DFT results

[r2SCAN meta-GGA] Be₂BaO₃ in Cmcm: formation energy from the elements = -2.94 eV per atom
[r2SCAN+D4] AuBi₂Te₅ in R3̄m: formation energy from the elements = -0.11 eV per atom
[r2SCAN+rVV10] Li2MgO2 in P-3m1: formation energy from the elements = -2.38 eV per atom
[r2SCAN+rVV10] Ge4Se7F2 in C2: formation energy from the elements = -0.73 eV per atom
[r2SCAN meta-GGA] Ru₂Ta in I4/mmm: formation energy from the elements = -0.11 eV per atom
[r2SCAN meta-GGA] CeMgZr3N6 in P21/m: formation energy from the elements = -1.69 eV per atom
[r2SCAN meta-GGA] GaZnCaSr₂AsO₄ in P4/nmm: formation energy from the elements = -2.27 eV per atom
[r2SCAN+U] V₂CaO₄ in Fddd: formation energy from the elements = -2.73 eV per atom